Simulation summary

- La3Bi2Te3 (No. 129): phonons alone in PBEsol, at 300 K, with spin-orbit coupling phonon contribution to the electrical resistivity at 300 K, including spin-orbit effects 24.12 micro-ohm cm, electron mean free path at 300 K including spin-orbit coupling 13.1 nm